Calculated properties

According to r2SCAN+D3(BJ), TiSnTaS6 (space group P3m1) (+1% uniaxial strain along [11-20]) has a DOS near EF (about ±0.2 eV) of 0.308 states/eV per atom, a total energy per atom referenced to zero strain of 0.921 meV atom⁻¹ and a uniaxial stress (tension positive) of 1.412 GPa.

According to HISS, ZrPd5Ga (space group P4/mmm) (-2% uniaxial strain along [001]) has a DOS near EF (about ±0.2 eV) of 0.140 states/eV per atom and a uniaxial stress (tension positive) of -3.287 GPa.

According to optB88-vdW, CrSn2 (space group P6_222) (under biaxial strain of -0.75% in the (0001) plane) has a DOS near EF (about ±0.2 eV) of 0.751 states/eV per atom, a spin polarization ratio near the Fermi energy of 16.62 % and a maximum spin magnetic moment on a single atom of 2.590 Bohr magnetons.

At the GGA-PBEsol level, PdNi2Si4 (space group R-3m) shows a DOS near EF (about ±0.2 eV) of 0.281 states/eV per atom.

According to HSE06 hybrid DFT, BaRuN3 (space group Cmcm) has a DOS near EF (about ±0.2 eV) of 0.273 states/eV per atom.

At the HISS level, D03 Fe3Al (-2.4% uniaxial strain parallel to [111]) (remark: doubtful: the cells may be in different spin or electronic states, so their differences needn't come from the stated change) shows a DOS near EF (about ±0.2 eV) of 0.290 states/eV per atom, a spin polarization ratio near the Fermi energy of -22.31 %, a maximum spin magnetic moment on a single atom of 3.059 Bohr magnetons, a total energy per atom referenced to zero strain of -69.83 meV atom⁻¹ and a uniaxial stress (tension positive) of -2.089 GPa. When unstrained Fe3Al (Fm-3m) is measured, the ordered moment is 2.14 μB (for Fe, Fe I site).

According to GGA-PBEsol, Ni4InSn2Sb (space group I4/mmm) has a DOS near EF (about ±0.2 eV) of 0.621 states/eV per atom.

At the HSE06 hybrid DFT level, Hg2Ga2S3Te (space group Pm) shows a DOS near EF (about ±0.2 eV) of 0.090 states/eV per atom.

According to MS-PBEl, LaPtPdIn (space group P6_3mc) has a DOS near EF (about ±0.2 eV) of 0.512 states/eV per atom.

At the GGA-PBEsol level, Au2In (space group C2/m) shows a DOS near EF (about ±0.2 eV) of 0.268 states/eV per atom.

According to GGA-PBEsol, SmNiRuGe2 (space group I-4m2) (pressurized to 4.5 GPa) has a DOS near EF (about ±0.2 eV) of 1.990 states/eV per atom, a spin polarization ratio near the Fermi energy of 77.84 % and a maximum spin magnetic moment on a single atom of 5.529 Bohr magnetons.

According to r2SCAN+rVV10, PbHgTe2 (space group Amm2) has a DOS near EF (about ±0.2 eV) of 0.533 states/eV per atom.